compound	symmetry	case	experiment	method	remark	result
Sr₂Ru₄Si₃Ge	Amm2, #38	at a pressure of 5 GPa	-	r2SCAN	-	lattice parameter along the a axis 5.969 Å; unit-cell edge length b 5.966 Å; unit-cell parameter c 9.863 Å; crystal density 6.963 g/cc; avg. NN distance r_NN 2.533 Å; shortest bond length from Ru to its first coordination sphere 2.346 Å
In₂AlN₃	Pm, #6	-	-	HSE06	-	volume 14 Å3/atom
AlTiTa	P4/nmm	-	-	SG4	-	density of states N(E) averaged over approximately E_F ± 0.2 eV 0.982 states/eV per atom
ZrPt₂Zn	Fm3̄m, #225	-	-	optB88-vdW	-	volume 17 Å3/atom
NiZrF₆	Fm3̄m, #225	-1.5% isotropic strain within the (001) plane	-	BLYP+U+SOC	-	magnetization M 0.2 μB/atom
Mg₂RuIn₃	R3̄m, #166	-	-	HSE06	-	formation enthalpy -0.1 eV/atom
calcium fluoride	Pnma, #62	-	CaF2 (Fm-3m): band gap = 12.0 eV (approximate value)	r2SCAN	-	calculated energy gap 8.7 eV
ScAlB₄	Pmmm, #47	-	-	SCAN	doubtful: it includes the strain energy of another functional's geometry	ΔE_mix vs. P6/mmm ScB₂ and P6/mmm AlB₂ -11.99 meV per atom